First-principles data

vdW-DF-cx predicts that the neutral In vacancy (site 2 of 2) in ScInAlN₃ (scandium indium aluminum nitride) (P2/m, No. 10) (48-atom cell) (remark: doubtful: the moment doesn't fit the electron count, so bands are partly filled on this k-mesh) has a total magnetic moment per cell of 0.601 μB and a largest on-site spin moment of 0.049 μB.
AK13 predicts that a neutral O interstitial in SrCaGa4O8 (Imm2) (28-atom cell) has a theoretical max. energy gap near EF of 4.379 eV and a theoretical energy of the lowest unoccupied state relative to the highest occupied state of 4.379 eV.
WC predicts that a neutral Sb vacancy (next to 4 Sc, 4 Y and 1 Zr) in YSc2ZrSb2 (I4mm) (30-atom cell) has an average DOS within approximately ±0.4 eV of the Fermi level of 1.145 states/eV per atom.
PBEsol gives Pt on the Hf site in Hf₂Si (hafnium silicide) (I4/mcm, No. 140) (1 in 16) a substitution energy of 0.62 eV.
HSE06 gives Sr2LaRh (Cm) an average DOS within approximately ±0.4 eV of the Fermi level of 0.672 states/eV per atom.
HSE12s predicts that BaZn₆Si₂ (barium zinc silicide) (P4/mmm, No. 123) has an average DOS within approximately ±0.4 eV of the Fermi level of 0.236 states/eV per atom.
HSE06 predicts that Ca₄In₂O (calcium indium oxide) (I4₁/amd, No. 141) has a theoretical electronic band gap of 0.00 eV.
r2SCAN predicts that the neutral Hf vacancy (site 1 of 2) in TiHf₂NbO₈ (titanium hafnium niobium oxide) (Cmm2, No. 35) (24-atom cell) (remark: doubtful: the average over energy may be far from the value at the Fermi level itself, and can even change the other way) has an average DOS within approximately ±0.4 eV of the Fermi level of 0.193 states/eV per atom and a near-EF spin polarization of -46.17 %.
HISS predicts that a (110) slab of MgRhSb (magnesium rhodium antimonide) (F-43m, No. 216) (13.1 Å film) (remark: doubtful: it includes the strain energy of another functional's geometry) has an E_surf of 1.02 J/m2.
r²SCAN+SOC gives the neutral Nb vacancy in NbVB (niobium vanadium boride) (I4/mmm, No. 139) (30-atom cell, from the pure elements) an E_form of 5.96 eV.
r2SCAN gives MgHgBeS₃ (magnesium mercury beryllium sulfide) (P3m1, No. 156) an enthalpy of formation of -0.90 eV atom⁻¹.
PBEsol predicts that the (100) surface of BaMgS2 (Pnma) (3.6 Å film) has a theoretical smallest valence-to-conduction band gap at the same k-point of 2.441 eV.